Computed values

According to rev-vdW-DF2, C2H2 adsorbed on Ru/Si-terminated CsCl-type RuSi(110) precovered with 9.3 SiCl per nm² (slab area 0.97 × 10⁻¹⁴ cm² per cell) (remark: the surface itself rearranges; the layer rearranges into a lower form than its reference; the layer has a lower arrangement that the search missed) has a minimum adsorbate–surface C–Si distance of 1.87 Å, a minimum adsorbate–surface C–Ru distance of 2.23 Å, a maximum C–H bond distance in the adsorbate of 1.11 Å and a r(C–C) within the adsorbate of 1.46 Å.